DFT results

argutite (GeO$_{2}$), phosphorus substituting for oxygen (P$_{\mathrm{O}}$) | r²SCAN | nearest-neighbour P–O distance, charge state +7: 1.51 Å | P displacement from the ideal lattice site, charge state +7: 1.65 Å